Simulation summary

α-cristobalite SiO2(101) slab with 4.9 single Si–OH groups per square nanometer of surface, reaction In-O-H* + Zr(NMe2)4 → In-O-Zr(NMe2)3* + HNMe2 (next cycle's ligand exchange; following O-H* + InMe3 → O-InMe2* + CH4 and then O-InMe2* + H2O → O-InMe(OH)* + CH4 and then O-InMe(OH)* + H2O → O-In(OH)2* + CH4; the grafted In is bonded to one O and one OH of the surface), 1.63 nm² cell by HSE06-D3(BJ)//r2SCAN+rVV10 (remark: the starting surface has a lower form) => calculated gap of the thin slab with its surface states (before the step) 6.17 eV, highest occupied level of the slab (before the step, relative to vacuum) -8.52 eV, lowest unoccupied level of the slab (before the step, relative to vacuum) -2.35 eV, calculated gap of the thin slab with its surface states (at the transition state) 4.19 eV, calculated gap of the thin slab with its surface states (after the step, with any gaseous product gone) 4.59 eV, highest occupied level of the slab (after the step, with any gaseous product gone, relative to vacuum) -5.80 eV
monoclinic HfO2 [P21/c], substitutional Tc on the Hf site, charge +1, spin 1, about C1 symmetry, nucleus: O with 1 Tc at 1.97 Å and 2 Hf at 2.11 to 2.15 Å, 1.97 Å from the atom with the most spin by hybrid DFT (HSE06) => principal ¹⁷O hyperfine value (smallest in size) 0.07 MHz, principal ¹⁷O hyperfine value (middle in size) 8.70 MHz, principal ¹⁷O hyperfine value (largest in size) -15.4 MHz, core-polarization part of the isotropic ¹⁷O hyperfine coupling 6.42 MHz